CuGa5Te8 (C2) | r2SCAN+rVV10 | E above hull: 0.0 meV per atom | atomization energy per atom: 3.18 eV atom⁻¹ | mass per unit volume: 5.72 g cm⁻³ | energy of formation including the spin-orbit interaction: -0.362 eV atom⁻¹
Ba6ZnMn2Cl6F12 (P-3) | r2SCAN+U shifted to the HSE06 gap | n_∞: 1.67 | high-frequency relative permittivity: 2.77 | refractive index n (λ = 589 nm): 1.68 | optical birefringence (λ → ∞): 0.003 | birefringence Δn at 589 nm: 0.003 | reciprocal dispersive power: 59
Cs3Rb3CdI8 (R-3m) | r2SCAN+rVV10 | E above hull: 57 meV per atom | atomization energy per atom: 2.69 eV atom⁻¹ | mass per unit volume: 3.69 g cm⁻³ | energy of formation including the spin-orbit interaction: -1.488 eV atom⁻¹
DyTmAg2Te4 (Cmm2) | r2SCAN+rVV10 shifted to the HSE06 gap (remark: 4f levels left out) | calculated excess of the optical onset over the energy gap: 0.52 eV | direct absorption edge (α = 10 μm⁻¹): 2.54 eV | direct contribution to the absorption coefficient at 589 nm: 2.6 per μm | theoretical maximum power conversion efficiency of a 0.5 μm thick solar cell from direct absorption: 19.2 %
C4H10N12O2 (Cc) | r2SCAN+rVV10 | electron effective mass along a: 3.9 m0
MgTa4Pt5 (P4/mmm) | r2SCAN meta-GGA | free-carrier plasma frequency: 5.20 eV | √⟨v_F²⟩: 6.62 ×10⁵ m/s | ρ_0λ product: 12.8 ×10⁻¹⁶ Ω m² | lowest free-carrier plasma energy: 3.23 eV | largest intraband plasma frequency: 5.94 eV | ρλ product along the best axis: 9.95 ×10⁻¹⁶ Ω m²
KIBr (C2/m) | r2SCAN + SOC | valence-band spin splitting: 0.00 meV | k-linear spin-splitting coefficient of the valence band: 0.00 eV Å | energy separation of the spin-split conduction bands: 0.00 meV | SOC-induced spin-splitting parameter α (conduction band): 0.00 eV Å
Cu2ZrSeS2 (C2/m) | r2SCAN meta-GGA | valence-band separation E_v1 − E_v2: 0.13 eV
SrLaGe2 (Pmc2_1) | r2SCAN meta-GGA | Bader partial charge averaged over Sr sites: 1.27 e | Bader partial charge averaged over La sites: 1.24 e | Bader partial charge averaged over Ge sites: -1.26 e
NaZnAsO4·2H2O (P-1) | r2SCAN meta-GGA | E above hull: 28 meV per atom | atomization energy per atom: 3.82 eV atom⁻¹ | mass per unit volume: 3.22 g cm⁻³
Ti2NiIr9 (P4/mmm) | r2SCAN meta-GGA | free-carrier plasma frequency: 4.68 eV | √⟨v_F²⟩: 3.60 ×10⁵ m/s | ρ_0λ product: 9.18 ×10⁻¹⁶ Ω m² | lowest free-carrier plasma energy: 3.67 eV | largest intraband plasma frequency: 5.11 eV | ρλ product along the best axis: 7.84 ×10⁻¹⁶ Ω m²
RbBiBr4 (C2/c) | r2SCAN+rVV10 | Bader partial charge averaged over Rb sites: 0.86 e | Bader partial charge averaged over Bi sites: 1.52 e | Bader partial charge averaged over Br sites: -0.60 e